{"compound": "Ba3Sc2O7", "space_group": "#139", "method": "r²SCAN", "remark": "has imaginary modes; without LO-TO splitting", "maximum zone-center phonon frequency (no LO-TO splitting) [cm⁻¹]": 493}